the (101) KSrTiRuO6 surface (space group Pmmm) was studied in r²SCAN (remark: may be polar), where its surface energy γ equals 1.86 J m-2. Within r²SCAN, Hg2Ni2O7 (space group Fd-3m) is found to have a formation energy per atom of -0.49 eV atom⁻¹. Li4Y3BiF16 (space group P-4) was studied in r²SCAN, where its bulk modulus equals 85 GPa. Within r²SCAN, Al4GeC2 (space group P6_3/mmc) is found to have a formation energy per atom of -0.04 eV atom⁻¹. Within r²SCAN, the (100) Be2O(NO3)2 surface (space group Pa-3) is found to have an ionization potential (IP) of 7.11 eV. Within r²SCAN, La3NiInS7 (space group P6_3) is found to have a bulk modulus of 49 GPa. SrW3 (space group Immm) was studied in r²SCAN, where its volumetric mass density equals 11.13 g/cm3, its formation energy with respect to competing phases equals 171 meV per atom, its E_coh equals 6.25 eV atom⁻¹ and its DOS at EF equals 0.50 per eV per atom. Within r²SCAN, the (100) surface of Na2Zn2O3 (space group P41212) is found to have a surface energy γ of 0.70 J m-2. Within constrained RPA (on r²SCAN's bands without spin), VOI (space group Pmmn) (bands: r2scan) is found to have a cRPA Hubbard U for the frontier d bands of 3.0 eV, a JH (cRPA, frontier d bands) of 0.41 eV, a U/W for the frontier d manifold in the constrained random-phase approximation of 1.32 and a ratio of the intersite electron-transfer energy cost to the hopping-induced orbital broadening of 1.53. BiFe2SbO6 (space group R3) was studied in r²SCAN+U, where its bulk modulus equals 71 GPa. Within r²SCAN+rVV10, Cs8AuTl6In5 (space group R-3c) is found to have a modulus of rigidity of 8 GPa and a modulus of elasticity of 20 GPa. Ca3NbO5 (space group P2_1/c) was studied in r²SCAN, where its formation energy per atom equals -3.11 eV atom⁻¹. Within r²SCAN+U, CuNiO2 (space group I41/amd) is found to have a maximum local magnetic moment of 1.64 Bohr magnetons, a μ_0M_s of 0.00 T and a lowest energy among non-FM spin configurations, referenced to FM of -118 meV per magnetic atom. Within HSE06, Ca2Cu5Co4AuGe4O24 (space group P2/m) is found to have a calculated electronic band gap of 1.45 eV. Within PBEsol, SrLaFeTiSiN3 (space group P4/nmm) is found to have a formation energy per atom of -1.25 eV atom⁻¹. AgNi4O5 (space group C2/m) (transition: Néel) was studied in r²SCAN+U linear response, Monte Carlo, where its Néel point calculated by the linear-response method equals 313 K. BeGeSb2 (space group I-42d) was studied in G0W0@HSE06 with spin-orbit coupling, where its signed inversion gap at the G0W0 level (negative when bands are inverted) equals 0.97 eV and its G₀W₀ margin of the topological class equals 0.97 eV. ReBrCl3 (space group Pbca) was studied in r²SCAN+rVV10, where its magnetic moment equals 0.00 μB per atom. LiMo4Co5Ge5 (space group I-4) was studied in HSE06, where its calculated electronic band gap equals 1.23 eV. Within r²SCAN+U, Ba2NiPdO5 (space group C2/m) is found to have a volumetric mass density of 6.25 g/cm3 and a formation energy with respect to competing phases of 42 meV per atom. Within r²SCAN, SrCoN (space group P4_2/mmc) is found to have a magnetic moment of 0.00 μB per atom. SrNb (space group P4/nmm) was studied in r²SCAN, where its maximum local magnetic moment equals 0.30 Bohr magnetons, its μ_0M_s equals 0.00 T and its abs(P(EF)) equals 10 %. CsFeSiO4 (space group Pna2_1) was studied in HSE06, where its calculated Eg (direct) equals 4.66 eV. In2SbTe2 (space group P-3m1) was studied in r²SCAN+rVV10, where its cell volume per atom equals 34.9 Å3/atom.